Calculated properties

the gas-phase protolysis Cu(acac)2 + HN(CH3)2 → Cu(N(CH3)2)(acac) + Hacac (Hacac: acetylacetone (enol), acac: acetylacetonate) was studied in ωB97M-V//ωB97X-D3(BJ) (remark: this method missed its lab check on activation energies; the saddle lies below the separated products), where its enthalpy of the doublet transition state relative to the separated reactants at 298 K equals 73.7 kJ/mol.
Within DD-r2SCAN, Cu on Zn's site next to a vacancy of O in wurtzite ZnO (space group P63mc) (net spin 1 μB at charge +2 and 0 μB at charge +1) is found to have a ΔQ in the one-dimensional configuration coordinate diagram (+2/+1) of 2.45 amu^½ Å and a largest atom displacement on changing charge state, +2/+1 of 0.22 Å.